Calculations on a film of Mg$_{2}$Si(111) (Fm$\bar{3}$m) on Rb$_{2}$Te(111) (Fm$\bar{3}$m) with r2SCAN+rVV10 with HSE06 band edges yield a valence offset (film less substrate) of 1.76 eV and a conduction offset (film less substrate) of -0.224 eV.
Calculations on Ia-3 In2O3(110) on F-43m BeS(110) with r2SCAN+rVV10 with HSE06 band edges yield a valence offset (film less substrate) of -2.17 eV and a conduction offset (film less substrate) of -3.65 eV.